Formula & Symmetry & Case & Method & Result \\
\hline
Cs3Cl2Br & Immm & -2.4% uniaxial strain along [100] & vdW-DF-cx & average volume per atom 43.4 Å³ per atom \\
LiAgAu2I8 & P-1 & - & SevenNet-0+D3(BJ) (machine-learned potential) & lowest zone-center optical phonon frequency (negative if imaginary) -62.61 cm⁻¹ \\